According to DFT (r2SCAN), the (100) surface plane of LaPd7As2 (space group I4/mmm) (d_slab = 6.2 Å) has a surface energy of 1.1 J/m².